Simulation summary

Mo (space group Im-3m), substitutional Ti-S pair (both on Mo sites), supercell with 108 lattice sites
functional: r2SCAN
remark: this method missed its lab check on indium's pairs in Cu and Ag
maximum binding energy among the configurations examined (attraction positive): 0.092 eV

LuSi (space group Cmcm), random substitution of silicon by lutetium, Si-site fraction 12%, overall site fraction 6.2/100
functional: PBEsol
remark: many defects may have changed form on relaxing; a cell changed shape, which a film might not allow
mass per unit volume: 8.90 g/cm3
ΔV/V0 vs. the defect-free crystal with equal site count (uncertainty ≥ 0.5 percentage points): 5.4 %

a-InGaZnO (In:Ga:Zn = 1:3:2), Zn atom (bonded to 4 O at 1.88 to 2.24 Å), melt-quench model no. 8, without defects
functional: r²SCAN with semicore states
remark: such values missed their lab check; a learned potential made the glass
QCC C_Q for Zn-67: 35.2 MHz

aqueous-phase scission of the scandium–oxygen bond in ScF2(H2O)-OSc(OH)2(H2O) (a molecular model for Sc2O3) by HF, 3 extra explicit H2O, [etchant] = 1 M, incoming ligand coordinates to the metal first
functional: PBE0-D3(BJ)/SMD//B3LYP-D4
remark: this method missed its lab check; the metal has fewer neighbors than in many solids, so may react far more easily than its film; the metal may hold too few waters; ωB97M-V's barriers on metals are below measured ones; forms with a further bridge, which can be much lower, were left out
effective activation Gibbs energy at 25 °C (maximum rise above the lowest preceding minimum, reactants included): 35.8 kJ/mol
log10 of the Eyring rate constant per bond (s⁻¹) at 25 °C and 1 M etchant: 6.5

single Fe atom adsorbed at an A-type, square-microfaceted step of Os(0001)
functional: PBEsol
remark: the same calculation in r2SCAN+rVV10 missed its lab check on metal adatoms
adatom adsorption energy at the lower step edge, referenced to the isolated atom (negative if bound): -6.144 eV

gaseous NbF4(NHMe), name: tetrafluoro(methylamido)niobium
functional: binary-encounter-Bethe (BEB) theory on G0W0 levels//ωB97X-D3(BJ)
remark: not checked against measurements
maximum total electron-impact ionization cross section: 13.8 Å²
position of the maximum in the electron ionisation cross-section: 100 eV

SiH3SiH2SiH2 adsorbed on the W-precovered (18.5 nm⁻²), Si-terminated (112) surface of tetragonal WSi2, periodic surface cell of 1.24 square nanometres
functional: optB88-vdW//rev-vdW-DF2
remark: the same calculation in rev-vdW-DF2 missed its lab check on clean surfaces; an adsorbate has partly split; an adsorbed state may be short-lived; the layer is metastable
ΔE_form (ref. SiH4(g) and H2(g)): -5.51 eV
change in adsorption energy relative to the clean surface (positive = weaker binding): -4.42 eV

O-vacancy defect near the interface between HfO2 and Ge(001), 0.2 Å into the amorphous HfO2 from interface 2, the lower (001) face of Ge against HfO2, at a site bonded to 2 Ge + 1 Hf
functional: TASK
remark: one site in one model; includes a wider rearrangement of the stack; the carrier is trapped on other atoms nearby; the same calculation in HSE06 missed its lab check
effective correlation energy U for defect charge q = 0: 3.13 eV

diamond cubic Si (space group Fd-3m), (Ge_Si–Se_Si) defect complex, charge +1, spin 1/2, about C3v symmetry, nucleus: Ge with 3 Si at 2.37 to 2.38 Å and 1 Se at 2.66 Å, part of the defect and with the most spin
functional: HSE06
remark: probably depends on the cell's size; the isotropic part lacks core polarization
principal HFCC A(⁷³Ge), smallest in magnitude: -2.72 MHz
⁷³Ge hyperfine principal value A2 (ordered by magnitude): -2.72 MHz
⁷³Ge principal hyperfine coupling constant (largest in magnitude): -24.3 MHz

aqueous redox couple [Cu(H2PO2)(H2O)5]⁺/[Cu(H2PO2)(H2O)2], written as [Cu(H2PO2)(H2O)5]⁺ + e⁻ ⇌ [Cu(H2PO2)(H2O)2] + 3 H2O, ligand, in any protonation state: hypophosphite
functional: LC-ωPBE-D3(BJ)/SMD//B3LYP-D4 with no outer waters and a literature proton hydration energy
remark: the same calculation in ωB97M-V/SMD missed its lab check; the method's mean absolute error on like measurements is 0.44 V
standard reduction potential vs. SHE: 0.68 V

Si_Hf near the a-HfO2/a-In3GaZn2O8 interface, 2.5 Å from interface 1 in a-HfO2, coordinated by 8 O
functional: TASK
remark: one site in one model; one charge is only metastable; the glass itself may hold the carrier; involves a charge at which the stack's own anions bond to each other; not converged with the cell's size; the same calculation in HSE06 missed its lab check
(+4/+3) charge transition level above the a-In3GaZn2O8 VBM: -0.90 eV
(+4/+2) charge transition level above the a-In3GaZn2O8 VBM: -0.66 eV
(+3/+2) charge transition level above the a-In3GaZn2O8 VBM: -0.41 eV
(+2/0) charge transition level above the a-In3GaZn2O8 VBM: -0.13 eV

cyclo-C(CH3)CH2CH2CHCH adsorbed on the Hf/N-terminated HfN(100) surface
functional: r²SCAN+rVV10//rev-vdW-DF2
remark: the same calculation in rev-vdW-DF2 missed its lab check
ΔE_form (ref. CH4(g) and H2(g)): 4.78 eV

α-Al2O3 (space group R-3c), Ru_Al, charge -2, spin 1/2, about C1 symmetry, nucleus: O with 3 Al at 1.79 to 1.95 Å and 1 Ru at 2.14 Å, 2.14 Å from the atom with the most spin, mean of 2 alike
functional: HSE06
remark: this charge is never the stable one
¹⁷O principal hyperfine coupling constant (smallest in magnitude): -6.36 MHz
principal component of A(¹⁷O) with the second-largest magnitude: -6.53 MHz
largest-magnitude principal value of the ¹⁷O hyperfine tensor: -11.1 MHz
A_iso^core(¹⁷O): 0.31 MHz

Rh (space group Fm-3m), cleavage through a sheet of Nb on Rh sites in the (111) plane, 4.0 Nb per nm² or 1 per 4 primitive cells of the plane, neutral cell, cut between atomic planes 2.19 Å apart
functional: PBEsol on rescaled r²SCAN geometries
remark: not checked against measurements; may be of another magnetic state
relaxed cleavage energy (sum over both faces): 5.09 J m⁻²

gaseous ScPhCl2, name: dichloro(phenyl)scandium
functional: binary-encounter-Bethe (BEB) theory on Hartree-Fock orbitals with an ωB97M-V threshold
remark: not checked against measurements
maximum total electron-impact ionization cross section: 21.2 Å²
position of the maximum in the electron ionisation cross-section: 72 eV

adsorbed Si2H6 on iPr-dad-precovered (0.6 nm⁻²) Co/Si-terminated CoSi(100), 1.56 nm² cell, iPr-dad: 1,4-diisopropyl-1,4-diazabutadiene
functional: RPBE//rev-vdW-DF2
remark: the same calculation in rev-vdW-DF2 missed its lab check on clean surfaces; it may split as it lands
binding energy to the surface (negative if bound): -1.28 eV

cleavage of hydrogen from surface-bound CH3CHO, with CH3CO and H both staying adsorbed, on NiAl(100) terminated by aluminum
functional: rev-vdW-DF2
C-H bond length in the transition state (breaking bond): 1.71 Å
rigid-slab imaginary frequency at the first-order saddle point, given as a positive number: 621 cm^-1
net Bader charge of the adsorbate at the transition state: -1.63 e
zero-point energy correction to the forward activation energy: -0.16 eV

gaseous SOF4, name: thionyl tetrafluoride
functional: binary-encounter-Bethe (BEB) theory on Hartree-Fock orbitals with an ωB97M-V threshold
remark: this method missed its lab check
maximum total electron-impact ionization cross section: 6.99 Å²

a-InGaZnO (In:Ga:Zn = 2:3:1), O atom (bonded to 1 In, 2 Ga and 1 Zn; 3.85 Å from the defect) at interstitial H (charge +1; as a hydroxyl; nearest metals Ga at 2.4 Å, Ga at 2.6 Å, In at 2.7 Å, Ga at 2.8 Å and Ga at 3.0 Å)
functional: LAK on r²SCAN geometries
remark: such values missed their lab check; a learned potential made the glass; the sign means little, as η is near 1
¹⁷O quadrupolar coupling constant C_Q: -2.14 MHz

the gas-phase oxidative addition Ir(Me-amd)(CO) + H2O → IrH(Me-amd)(OH)(CO), Me-amd: N,N'-dimethylacetamidinate
functional: ωB97M-V//ωB97X-D3(BJ)
Eckart tunnelling correction κ for the highest-energy TS at 100 °C: 1
Eckart tunnelling correction κ for the highest-energy TS at 200 °C: 1
Eckart tunnelling correction κ for the highest-energy TS at 300 °C: 1
Eckart tunnelling correction κ for the highest-energy TS at 400 °C: 1

ZrO2 (space group P42/nmc), Ir_Zr
functional: r²SCAN with HSE06 band edges
remark: a further charge may be stable
maximum stable charge state, q_max: 5 e

ZnTe (space group F-43m), Al_Zn, charge +1, Td symmetry, atom: the defect's Al, with 4 Te as neighbours
functional: r2SCAN
maximum eigenvalue of the atom's 3×3 on-site Hessian block (all other atoms frozen): 8.20 eV/Å²
on-site force constant along the intermediate principal axis (all other atoms fixed): 8.19 eV/Å²
lowest eigenvalue of the single-atom Hessian (all other atoms frozen): 8.18 eV/Å²

HfO2 (space group Pca21), (C_O–Ti_Hf) defect complex, charge +1, spin 1/2, on the O site with 3 Hf at a mean 2.10 Å, about C1 symmetry, nucleus: Hf with 7 O at 2.04 to 2.42 Å, 3.23 Å from the atom with the most spin
functional: HSE06
remark: hardly checked against measurements for such a metal; this charge is never the stable one; the electron may be partly the host's own; the isotropic part lacks core polarization
smallest-magnitude principal value of the ¹⁷⁷Hf hyperfine tensor: 22.8 MHz
¹⁷⁷Hf HFC principal value Aii (second largest in magnitude): 23.2 MHz
principal component of A(¹⁷⁷Hf) with the largest absolute value: 27.3 MHz

HfZrO4 (space group Pc), (F_O–W_Hf) defect complex, polar orthorhombic phase, Hf and Zr in alternate (001) planes, charge +1, spin 1, on the O site with 2 Hf and 1 Zr at a mean 2.11 Å, about C1 symmetry, nucleus: Zr with 7 O at 2.03 to 2.29 Å, 3.38 Å from the atom with the most spin
functional: r²SCAN on HSE06 geometries
Voronoi spin population of the atom: 0.007 electrons

Ru substituting for Ni at the coincidence interface of NiAl(110) with Ru(0001), 0.93 nm² of interface per solute atom, supercell with 8:15 surface cells, rotation angle 30°, in-plane strains in Ru of -0.2% and -2.2%
functional: PBEsol
remark: not checked against measurements; an idealized interface, with no sites tried inside the Ru
min E_seg vs. substitutional solute in bulk NiAl (E_seg < 0: segregation favored): -0.11 eV

amorphous In-Zn oxide (In:Zn = 2:1), O atom (bonded to 3 In and 1 Zn; to 3 In without the defect; 2.76 Å from the defect) at interstitial H (charge -1; as a hydroxyl; nearest metals Zn at 2.4 Å, In at 2.5 Å, Zn at 2.8 Å, Zn at 2.8 Å and Zn at 2.9 Å)
functional: r2SCAN
remark: not checked against measurements; a learned potential made the glass; it may ionize in a larger cell; metals trap two of the electrons, and in HSE06 such forms are almost never as stable as charge +1; includes a lasting rearrangement of the glass; without the cell's charged background, about 0.2 eV higher per unit of positive charge; with the core hole its sign may differ
O 1s binding energy shift in the initial-state approximation, relative to the O mean in the pristine film: 0.34 eV
initial-state contribution to the O 1s binding energy shift, referenced to the same atom with no defect present: 0.48 eV

PtAl2 (space group Fm-3m), fluorite lattice, pulled along [211], free to deform laterally and in shear
functional: r2SCAN
remark: past the first instability in r2SCAN
ρv² of the slowest elastic wave at 7.5% elongation: 7.9 GPa

rhombohedral Bi2Se3, S_Se, Wyckoff 3a site with 6 Bi neighbours, mean distance 3.07 Å, chemical potentials set to the elemental phases
functional: rev-vdW-DF2 with HSE06 band edges
remark: not checked against measurements
ΔHf (EF = E_VBM + Eg/2): -0.03 eV
most stable charge state with the Fermi level at midgap: 0.00 e

threefold-coordinated C atom (Si_3≡C•) near the interface of SiO2 on polar 4H-SiC faces, 0.8 Å into the 4H-SiC from interface 2, the C face, (000-1), of 4H-SiC against SiO2, total charge 0, reaction: C-H + HCl → C-Cl + H2
functional: HISS
remark: one path at one site in one model; the reactants have a lower arrangement; not checked against measurements
forward activation energy: 6.39 eV

LaF3 (0001) surface, ligand transfer F* + TiBr4 → Br* + TiFBr3, which hands Br to a top La atom (originally bonded to 9 F), in-plane supercell area: 1.33 nm2
functional: transition-state theory on HSE06-D3(BJ)//r²SCAN+rVV10
remark: r2SCAN+rVV10 missed its lab check on barriers; a higher saddle may lie on the way; other bonds change too; the products lie above the transition state; the saddle may be that of another motion
log10 k_ads→TS (s⁻¹) at 150 °C, adsorbed state as reactant: 8.8
log10 k_ads→TS (s⁻¹) at 250 °C, adsorbed state as reactant: 9.5
log10 k_ads→TS (s⁻¹) at 350 °C, adsorbed state as reactant: 10.0

4H-SiC, (S_C–Ti_Si) defect complex, 4H polytype, charge +1, spin 1/2, on the quasi-cubic site of C and the quasi-cubic site of Si, about Cs symmetry, nucleus: Ti with 4 C at 1.97 to 2.40 Å, 1 S at 2.39 Å and 1 Si at 2.64 Å, part of the defect and with the most spin
functional: HSE06
remark: not fully relaxed
Voronoi spin population of the atom: 0.747 electrons
s-orbital spin population in the atom's PAW sphere: 0.006 electrons
spin-up minus spin-down p occupation in the atom's PAW sphere: 0.004 electrons
integrated d spin density inside the atomic PAW sphere: 0.686 electrons

a-InGaZnO (In:Ga:Zn = 3:2:1), O atom (bonded to 2 In and 2 Zn; 3.40 Å from the defect) at an O vacancy holding one H (charge -1; as H on metal; the missing O was bonded to 2 In, 1 Ga and 1 Zn; nearest metals Ga at 2.1 Å, In at 2.1 Å, Zn at 2.5 Å, In at 2.5 Å and In at 3.6 Å)
functional: LAK on r²SCAN geometries
remark: such values missed their lab check; a learned potential made the glass; metals trap two of the electrons, and in HSE06 such forms are almost never as stable as charge +1; includes a lasting rearrangement of the glass
¹⁷O quadrupolar coupling constant C_Q: 1.92 MHz